{"compound": "Hf4SbAs3Bi4", "space_group": "I4mm", "method": "PBEsol", "maximum phonon frequency at Γ (simulation cell) [cm⁻¹]": 188.5}
{"compound": "Be2Cd3STe4", "space_group": "Imm2", "method": "HSE06", "maximum phonon frequency at Γ (simulation cell) [cm⁻¹]": 524.2, "Be5STe4–Cd5STe4 mixing energy (Imm2 endmembers as reference) [meV per atom]": 27.13}
{"compound": "Ir5Ag", "space_group": "No. 123", "method": "PET-OMat-S (machine-learned potential)", "maximum phonon frequency at Γ (simulation cell) [cm⁻¹]": 194.8}
{"compound": "HgBe2ZnS2Se2", "space_group": "No. 35", "method": "HSE06", "maximum phonon frequency at Γ (simulation cell) [cm⁻¹]": 521.6, "HgZn3S2Se2–HgBe3S2Se2 mixing energy (Cmm2 endmembers as reference) [meV per atom]": 2.868}
{"compound": "SrMgGe", "space_group": "No. 62", "method": "PET-OMAD-S (machine-learned potential)", "maximum phonon frequency at Γ (simulation cell) [cm⁻¹]": 243.0}
{"compound": "InAl2Ga4P4Sb3", "space_group": "No. 8", "method": "HSE06", "maximum phonon frequency at Γ (simulation cell) [cm⁻¹]": 427.3, "InGa6P4Sb3–InAl6P4Sb3 mixing energy (Cm endmembers as reference) [meV per atom]": -8.366}
{"compound": "Sr2PdPtH8", "space_group": "No. 12", "method": "PBEsol", "maximum phonon frequency at Γ (simulation cell) [cm⁻¹]": 2088}
{"compound": "CsGeFBr2", "space_group": "P21/m", "method": "HSE06", "remark": "doubtful: two programs disagree under PBEsol", "maximum phonon frequency at Γ (simulation cell) [cm⁻¹]": 527.0}
{"compound": "Ca2Au2Ga", "space_group": "No. 12", "method": "PET-OMat-S (machine-learned potential)", "maximum phonon frequency at Γ (simulation cell) [cm⁻¹]": 194.7}
{"compound": "Ga3AlN4", "space_group": "No. 6", "method": "PBEsol", "maximum phonon frequency at Γ (simulation cell) [cm⁻¹]": 697.1}
{"compound": "Ca2SF2", "space_group": "No. 139", "method": "r2SCAN", "maximum phonon frequency at Γ (simulation cell) [cm⁻¹]": 423.5}
{"compound": "Al2SbBi", "space_group": "P-4m2", "method": "PET-OMat-S (machine-learned potential)", "maximum phonon frequency at Γ (simulation cell) [cm⁻¹]": 315.1}
{"compound": "CsRb3Pt2H4", "space_group": "Amm2", "method": "HSE06", "maximum phonon frequency at Γ (simulation cell) [cm⁻¹]": 1972}
{"compound": "InSbTe2Se", "space_group": "P21/m", "method": "PET-OMat-S+D3(BJ) (machine-learned potential)", "maximum phonon frequency at Γ (simulation cell) [cm⁻¹]": 210.6}
{"compound": "SrPbO2", "space_group": "No. 59", "method": "r2SCAN", "maximum phonon frequency at Γ (simulation cell) [cm⁻¹]": 620.4}
{"compound": "Ag2HgSnSe2S2", "space_group": "No. 5", "method": "PBEsol", "maximum phonon frequency at Γ (simulation cell) [cm⁻¹]": 315.8, "Ag2HgSnS4–Ag2HgSnSe4 mixing energy (I-42m endmembers as reference) [meV per atom]": 0.260}
{"compound": "Li2SOH2", "space_group": "No. 31", "method": "PBEsol", "remark": "doubtful: two programs disagree under PBEsol", "maximum phonon frequency at Γ (simulation cell) [cm⁻¹]": 3576}
{"compound": "Hf4Nb4NiPd3", "space_group": "I4mm", "method": "SevenNet-0 (machine-learned potential)", "maximum phonon frequency at Γ (simulation cell) [cm⁻¹]": 168.5, "HfNbPd–HfNbNi mixing energy (P4/nmm endmembers as reference) [meV per atom]": 13.51}
{"compound": "GaS2", "space_group": "P1", "method": "PBEsol", "maximum phonon frequency at Γ (simulation cell) [cm⁻¹]": 458.1}
{"compound": "Ag2HfBr5Cl", "space_group": "Cm", "method": "rVV10", "maximum phonon frequency at Γ (simulation cell) [cm⁻¹]": 269.6, "Ag2HfCl6–Ag2HfBr6 mixing energy (P-31m endmembers as reference) [meV per atom]": -0.765}
{"compound": "lithium niobate-type ZnGeO3", "method": "r2SCAN", "maximum phonon frequency at Γ (simulation cell) [cm⁻¹]": 750.9}
{"compound": "CsRbTl2Hg2S4", "space_group": "No. 3", "method": "PBEsol", "maximum phonon frequency at Γ (simulation cell) [cm⁻¹]": 352.3}
{"compound": "AuAg", "space_group": "No. 12", "method": "PET-MAD-S 1.6 (machine-learned potential)", "maximum phonon frequency at Γ (simulation cell) [cm⁻¹]": 147.0}
{"compound": "KLiNb2O6", "space_group": "R3", "method": "HSE06", "remark": "doubtful", "maximum phonon frequency at Γ (simulation cell) [cm⁻¹]": 948.9}